Calculated properties

| compound | space group | case | method | γ_surf [J/m^2] |
|---|---|---|---|---|
| vanadium nitride | I41md | (1 1 0) facet, film thickness 7.5 Å | r²SCAN | 3.3 |
| silver(II) fluoride | I4/mcm | (1 0 1) facet, film thickness 6.1 Å | r²SCAN | 0.3 |